MnBi2Se4 (space group P-1), neutral Se vacancy (site 3 of 4), 28-atom cell by HSE06 (remark: not the ground state) => computed largest energy gap near the Fermi level 0.875 eV, computed E_gap (HOMO-LUMO) 0.875 eV, M_tot per cell 20 Bohr magnetons, highest spin magnetic moment among all atomic sites 4.444 Bohr magnetons
Ba3ZrHf2O9 (space group P4/mmm, No. 123), iron at the hafnium position, 1 in 4 by HSE03 (remark: doubtful) => computed largest energy gap near the Fermi level 0.808 eV
SiO2 (space group C2) by r2SCAN0 => computed largest energy gap near the Fermi level 8.656 eV, computed E_gap (HOMO-LUMO) 8.656 eV [measured: SiO2 (quartz, P3121): band gap = 9.0 eV (approximate)]
wurtzite magnesium telluride (space group P6_3mc, No. 186), gallium at the magnesium position, 5.56% Ga by PBE0 => computed largest energy gap near the Fermi level 1.793 eV, computed E_gap (HOMO-LUMO) 1.114 eV, M_tot per cell 1 Bohr magnetons, highest spin magnetic moment among all atomic sites 0.235 Bohr magnetons [measured: undoped MgTe (β, wurtzite, P63mc): band gap = 3.49 eV (direct)]
In2Ga4P5As (space group Pm), neutral Ga-on-In antisite (next to 2 As and 2 P), 24-atom cell by HSE06@PBE => computed largest energy gap near the Fermi level 1.657 eV, computed E_gap (HOMO-LUMO) 1.657 eV
ZrSn3O8 (space group Immm), neutral O vacancy (site 1 of 3), 24-atom cell by PBEsol => computed largest energy gap near the Fermi level 0.462 eV, computed E_gap (HOMO-LUMO) 0.462 eV
ScGaZnO4 (space group R3m), Cd substituting for Sc, 1 in 4 by LDA => computed largest energy gap near the Fermi level 2.095 eV, computed E_gap (HOMO-LUMO) 0.000 eV
Li4H3O3Br (space group P2_1/m, No. 11) by PBE0 => computed largest energy gap near the Fermi level 6.856 eV, computed E_gap (HOMO-LUMO) 6.856 eV